Computed values

At the r²SCAN+SOC + Boltzmann transport with a constant mean free path level, Zr5InPb3 (P63/mcm) (r2SCAN-relaxed structure) (remark: the same calculation in r2SCAN missed its lab check; so anisotropic that a polycrystal's value can lie far from the mean) shows an apparent carrier concentration from the magnitude of the mean Hall coefficient at 295 K of 2.29 ×10²² cm⁻³ and a Hall-effect mobility at 295 K per nm of carrier mean free path of 1.04 cm2/V·s.
According to r²SCAN on r²SCAN+rVV10 geometries, a Ru atom (in a molecule with no bond to the surface; bonded to 10 C) of intact adsorbed (benzene)(1,3-cyclohexadiene)ruthenium on a-SiO2 functionalized with OH at 4.1 groups/nm² (areal coverage of 0.69 per square nanometer) (remark: one small patch, and a learned potential made the glass; the surface is metastable, as it has a lower form) has a Bader charge on Ru in the ground state of 0.55 e, an atoms-in-molecules (AIM) charge on Ru with the core vacancy present and its charge counted of 0.28 e and a Bader electron gain ΔN of the adsorbate in response to core ionization (overestimates the transferred charge) of 0.07.
According to detailed balance with unit sticking on optB88-vdW//rev-vdW-DF2, Al(Me-amd)(C2H5)2 adsorption on the Al/Co-terminated (110) surface of CoAl (Me-amd: N,N'-dimethylacetamidinate) (remark: the same calculation in rev-vdW-DF2 missed its lab check on binding energies) has a desorption rate constant at 200 °C, log10(k/s⁻¹) of 1.1, a desorption rate constant at 300 °C, log10(k/s⁻¹) of 4.6 and a desorption rate constant at 400 °C, log10(k/s⁻¹) of 7.1.
According to ωB97M-V//ωB97X-D3(BJ), the electron-induced heterolytic cleavage SiF3O → SiF3⁺ + O⁻ in the gas phase (remark: not checked against measurements) has a thermodynamic energy threshold E_thr at 0 K of 12.55 eV.
At the rev-vdW-DF2//r²SCAN+rVV10 level, the reaction C2H5* → H* + C2H4(g) (β-hydride elimination; the group's β H atom goes to the Si atom that bore the alkyl) at two neighbouring atoms of a step's edge (Si-C2H5 and Si-H) on stepped 4H-SiC(000-1) surface with bilayer steps, H-terminated except at the reaction site (2.62 nm² slab cell) (remark: not checked against measurements) shows a reaction energy including product desorption of 1.09 eV, a reaction energy with products still adsorbed of 0.95 eV and an E_des of the gaseous product of 0.14 eV.
According to PBEsol, tetragonal (P42/nmc) ZrO2 with Gd on 6.25% of the cation sites and compensating vacancies on 1.56% of the O sites (clamped to the polar phase's (001) plane at 0% biaxial strain, in its own lowest orientation, one quasi-random Zr30Gd2O63 cell) (remark: the same calculation in r2SCAN+rVV10 missed its lab check) has a relative energy with respect to the ferroelectric Pca2_1 film of 8.2 meV per formula unit.
According to r2SCAN, an unsupported nanowire of diameter 1.65 nm with its axis along [111], made of W (Im-3m) (37 atoms in one repeat length) (remark: not checked against measurements) has an energy per atom relative to the bulk crystal at 0 K of 0.892 eV per atom and a surface excess energy based on nominal area at 0 K of 3.70 J m-2.
According to r²SCAN + T-matrix and Boltzmann transport, a Mg substitutional on Ga in corundum-type Ga2O3 (defect charge -1, concentration 1e20 cm⁻³, carrier-phonon scattering not included) (remark: this method missed its lab check on dopants that give free carriers; the defect's scattering is probably a little low) has a κ_lat perpendicular to c at 300 K of 15.5 W/mK and a c-axis lattice thermal conductivity κL at 300 K of 16.4 W/mK.
At the scalar-relativistic CCSD(T) level, an isolated pair of neutral Ca and Ta atoms (lowest electronic state found, spin-unrestricted) (remark: unlike r2SCAN's) shows a net number of unpaired spins at a separation of 1.6 Å of 1, a net number of unpaired spins at a separation of 1.8 Å of 1 and a net number of unpaired spins at a separation of 2 Å of 1.
According to HSE06, an O vacancy with added H near the interface of amorphous SiO2 on amorphous InGaZnO4 (2.2 Å into the amorphous InGaZnO4 from interface 1) (remark: one site in one model; a metastable level; the passivant doesn't stay bonded at the defect; includes a wider rearrangement of the stack; its depth differs with its charge; this method missed its lab check) has a +2/+1 trap level above the valence band edge of amorphous InGaZnO4 of 1.62 eV.
According to r²SCAN+rVV10, the reaction O-H* + Ru(tmm)(CO)3 → O-Ru(CO)3(tmm·H)* (Ru(tmm)(CO)3 = tricarbonyl(trimethylenemethane)ruthenium) at a full inhibitor layer of ethanol (bound by EtOH + OH* → C2H5O* + H2O; 4.1 per nm²), less one molecule per cell, on amorphous TiO2 with 4.1 OH per nm² (1.46 nm² cell) (remark: one patch of a glass that a learned potential made) has a Bader net atomic charge of the reacting H at the saddle point of 0.50 e, a Bader net atomic charge of the reacting Ru at the saddle point of 1.03 e and a Bader net atomic charge of the reacting C at the saddle point of -0.21 e.
At the r2SCAN level, an In atom (neighbours O at 2.04, 2.04, 2.13, 2.15 and 2.59 Å; nearest metal In at 3.12 Å; 3.61 Å from the defect) at an O vacancy holding one H (charge 0; as H on metal; the missing O was bonded to 2 In and 1 Zn; nearest metals Zn at 1.8 Å, In at 2.1 Å, In at 2.4 Å, Zn at 2.9 Å and Ga at 3.6 Å) in a-InGaZnO (In:Ga:Zn = 2:1:2) (remark: a learned potential made the glass; this form is never the stable one in HSE06) shows a s-channel spin population in the atom's projector augmented-wave sphere of -0.001 electrons, a p-projected spin density integrated over the atomic PAW sphere of 0.000 electrons and a nd↑ − nd↓ in the atom's PAW sphere of 0.000 electrons.
At the rev-vdW-DF2 level, CCH2CH2CO adsorbed on Ru(0001) (remark: this method missed its lab check) shows an E_form (ref. CH4(g), H2O(g), H2(g)) of 2.85 eV.
At the ωB97M-V/C-PCM//B3LYP-D4 level, Hf–N bond cleavage in Hf(OH)3-NHHf(OH)3 (a cluster model of the oxidized hafnium nitride surface) by F⁻ in aqueous solution (3 additional explicit waters, etchant concentration 1 mol/L, via initial coordination of the entering group to the metal) (remark: this method missed its lab check; includes the metal's uptake of water; the metal may hold too few waters; forms with a further bridge, which can be much lower, were left out) shows a G_rel of the reactant complex (RC) at 25 °C, with the infinitely separated reactants set to zero of -169.6 kJ/mol, a first transition-state free energy with respect to infinitely separated reactants (hafnium–fluorine bond formation and hydrogen transfer, 25 °C) of -170.8 kJ/mol, a Gibbs free energy of the intermediate (bond intact, new non-water ligand on the metal) relative to the separated reactants at 25 °C of -254.3 kJ/mol, a ΔG_TS2 relative to the free reactants (Hf-N breaking, T = 25 °C) of -156.6 kJ/mol and a ΔGPC relative to isolated reactants (T = 25 °C) of -267.9 kJ/mol.
According to r²SCAN-D4//ωB97X-D3(BJ), the gas-phase dissociative ionization e⁻ + Sn(nBu)Cl2 → SnCl2⁺ + nBu + 2 e⁻ (remark: not checked against measurements) has a thermodynamic energy threshold E_thr at 0 K of 10.65 eV.
According to r²SCAN+rVV10, atomic H adsorbed on graphite(0001) (surface concentration 0.77E14 cm-2) has a shortest bond from adsorbate H to surface C of 1.12 Å.
According to r²SCAN+rVV10 on rev-vdW-DF2 geometries, an ordered monolayer of the thiol C12H26S (R-SH → RS* + ½ H2, R = dodecyl) on adsorbate-free Cu(111) surface (3.64 molecules/nm², 1 per cell) (remark: not checked against measurements) has a work function of the surface without the monolayer of 4.95 eV.
At the r²SCAN-D4//ωB97X-D3(BJ) level, the gas-phase ion-pair formation e⁻ + AlH2(iPr) → AlH2⁻ + iPr⁺ + e⁻ (remark: not checked against measurements) shows a thermodynamic energy threshold E_thr at 0 K of 9.17 eV.
At the r2SCAN level, an O atom (bonded to 4 In; 3.63 Å from the defect) at interstitial H (charge +1; as a hydroxyl; nearest metals In at 2.7 Å, In at 2.7 Å, In at 2.8 Å, In at 3.1 Å and In at 3.3 Å) in In2O3 in the amorphous state (remark: such values missed their lab check; a learned potential made the glass; includes a lasting rearrangement of the glass) shows a nuclear quadrupole coupling constant C_Q of ¹⁷O of -2.42 MHz and a quadrupolar asymmetry of 0.75.
At the r²SCAN+rVV10 level, monoclinic (P21/c) HfO2 with Al on 6.25% of the cation sites and compensating vacancies on 1.56% of the O sites (clamped to the polar phase's (111) plane at +2% biaxial strain, in its own lowest orientation, one quasi-random Hf30Al2O63 cell) shows a volume per cation site of 32.87 Å3 and a mean in-plane stress (tensile positive) of -2.8 GPa.
At the PBE0-D3(BJ) level, gaseous [GaH2Cl]2 shows a μ of 0.00 D, an orbital energy of the HOMO of -8.42 eV, a calculated ΔE_HOMO-LUMO of 7.39 eV, a vibrational zero-point energy of 83.6 kJ/mol, a standard entropy S° at 298 K of 370 J/(mol K) and a harmonic wavenumber of the strongest infrared band of 707 1/cm.
At the HSE06 level, the complex formed by substitutional S and the vacancy in diamond cubic Si (charge -1, spin 1/2, about Cs symmetry, nucleus: S with 3 Si at 2.31 Å, part of the defect, 3.76 Å from the atom with the most spin) (remark: sensitive to the k-mesh; rough, as it's sensitive to the k-mesh; the isotropic part lacks core polarization) shows an isotropic hyperfine parameter a for ³³S of -1.13 MHz and a ³³S axial hyperfine coupling constant b (where A∥ = a + 2b) of 0.22 MHz.
According to RPBE//rev-vdW-DF2, the reaction cyclo[CH2CH2CH2CH2CH2]* → cyclo[CH2CH2CH2CH2CH]* + H* on Si-terminated CoSi2(111) has a transition-state level on the energy profile, with the gas-phase reactant as zero of 1.56 eV.
According to r2SCAN, an O atom (bonded to 1 Ga and 2 Zn at 1.81 to 1.99 Å) in amorphous Ga-Zn oxide (Ga:Zn = 1:5) (defect-free, quenched sample 2) (remark: such values missed their lab check; a learned potential made the glass) has a nuclear quadrupole coupling constant C_Q of ¹⁷O of 3.46 MHz and a quadrupolar asymmetry of 0.87.
At the LAK ΔSCF on r²SCAN geometries level, an O atom (neighbours Ga at 1.89 Å (which has 4 O), Zn at 1.97 Å (4 O), In at 2.13 Å (5 O), In at 2.21 Å (5 O); 2.91 Å from the defect) at an O vacancy (charge +2; the missing O was bonded to 1 In, 1 Ga and 2 Zn; nearest metals Zn at 2.1 Å, In at 2.5 Å, Ga at 2.6 Å, Zn at 2.7 Å and Zn at 3.5 Å) in a-InGaZnO (In:Ga:Zn = 4:2:3) (remark: not checked against measurements; a learned potential made the glass; includes a lasting rearrangement of the glass; without the cell's charged background, about 0.2 eV higher per unit of positive charge) shows an O 1s XPS binding energy shift vs. the mean over O atoms in the defect-free film of 1.39 eV.
At the r²SCAN+rVV10//rev-vdW-DF2 level, the elementary step Ta(NH)I2* → Ta(NH)I* + I* on the N-terminated (10-11) surface of ε-phase TaN (remark: the same calculation in rev-vdW-DF2 missed its lab check) shows an energy barrier for the surface reaction from the adsorbed initial state of 0.29 eV.
According to r²SCAN+rVV10, the reaction SnH4(g) + H* → SnH3* + H2(g) (exchange with a surface group; the two bonds swap partners) at a surface Ge atom on H-covered Ge(110) (1.36 nm² cell) (remark: not checked against measurements; other bonds change too; the product isn't quite the equation's) has an energy of reaction between isolated reactants and isolated products of 0.31 eV, a reaction energy from separated reactants to adsorbed products, before desorption of 0.28 eV and an E_des of the gaseous product of 0.04 eV.
According to RPBE, B1 NbC (remark: not checked against measurements) has a ρ₀ × λ, isotropic constant electron mean free path of 7.26 ×10⁻¹⁶ Ω m².
At the B2GP-PLYP-D3(BJ)//ωB97X-D3(BJ) level, the gas-phase dissociative ionization e⁻ + TaCl2Br3 → TaClBr3 + Cl⁺ + 2 e⁻ (remark: not checked against measurements) shows a thermodynamic energy threshold E_thr at 0 K of 16.56 eV.
According to rev-vdW-DF2, MoF* + H* → Mo* + HF* on Mo5Si3 (110), Si-terminated surface (remark: the saddle is only one stage's, and another may be higher; DFT didn't follow the whole path; the saddle is mainly another motion than the bond's breaking) has a transition-state Mo–F bond length for the bond being broken of 5.33 Å, a d(F–H) at the transition state for the incipient bond of 0.94 Å, a magnitude of the imaginary frequency at the transition state in the rigid-slab approximation of 147 1/cm, a q_Bader(ads) at the TS of -0.02 e and a ΔE_ZPE‡ for the forward reaction of 0.02 eV.
According to rev-vdW-DF2, Cu in place of one Si atom in the top plane of the Si-terminated ZrSi2(021) surface (axes c < a < b) has a vertical offset of Cu above the highest atoms of the clean substrate of 0.09 Å, an off-center displacement of Cu of 0.17 Å, a shortest Cu–Si distance of 2.37 Å, a shortest Cu–Zr distance of 2.87 Å, a Bader charge on Cu of -0.47 e and a maximum displacement of the host atoms of 0.09 Å.
At the PBEsol level, Pca2₁ HfO2 with 6.25% Si on the cation sites ((001) epitaxial film, biaxial strain of +1%, alloy modelled by one Hf30Si2O64 SQS, spatially uniform switching where the spacer layers turn polar and the polar layers turn into spacers) (remark: the same calculation in r2SCAN+rVV10 missed its lab check; the polar phase is strongly distorted; real films switch at far lower fields) shows an intrinsic switching field from the maximum slope of the energy path, forward of 18.6 MV/cm and a homogeneous-switching coercive field from the path's steepest slope, backward of 25.3 MV/cm.